At the DD-PBE0 on HSE06 geometries level, C on O's site next to Sc on Hf's site in HfO2 (Pca21) (charge 0, spin 1/2, on the O site with 3 Hf at a mean 2.10 Å, about C1 symmetry, nucleus: C with 1 O at 1.42 Å, 1 Sc at 2.21 Å and 3 Hf at 2.21 to 2.75 Å, part of the defect and with the most spin) (remark: this charge is never the stable one; the electron may be partly the host's own) shows an isotropic ¹³C hyperfine coupling a of 36.1 MHz, an axial ¹³C hyperfine coupling b (A∥ = a + 2b) of 56.3 MHz and a net spin on the atom (in its Voronoi cell) of 0.615 electrons.
According to r2SCAN on HSE06 geometries, the O(C)-Ge(C) associate in diamond (carbon) (charge -1, spin 1/2, about C1 symmetry, nucleus: C with 3 C at 1.47 to 1.55 Å and 1 Ge at 2.24 Å, 2.94 Å from the atom with the most spin) (remark: in a test radical the isotropic part was over 25% off the all-electron value) has an isotropic ¹³C hyperfine coupling a of 32.7 MHz and an axial ¹³C hyperfine coupling b (A∥ = a + 2b) of 5.27 MHz.
At the PBEsol on HSE06 geometries level, the V(C)-Sc(Si) associate in 4H-silicon carbide (P63mc) (4H polytype, charge -2, spin 1/2, on the hexagonal site of C and the quasi-cubic site of Si, about Cs symmetry, nucleus: C with 4 Si at 1.88 to 1.95 Å, 3.4 Å from the atom with the most spin, mean of 2 alike) shows an isotropic ¹³C hyperfine coupling a of 53.1 MHz, an axial ¹³C hyperfine coupling b (A∥ = a + 2b) of 5.68 MHz and a net spin on the atom (in its Voronoi cell) of 0.070 electrons.
At the r2SCAN on HSE06 geometries level, the O(N)-C(B) associate in zincblende boron nitride (charge -1, spin 1/2, about Cs symmetry, nucleus: C with 2 N at 1.43 Å and 1 B at 1.58 Å, part of the defect and with the most spin) (remark: in a test radical the isotropic part was over 25% off the all-electron value) shows an isotropic ¹³C hyperfine coupling a of 368 MHz and an axial ¹³C hyperfine coupling b (A∥ = a + 2b) of 80.6 MHz.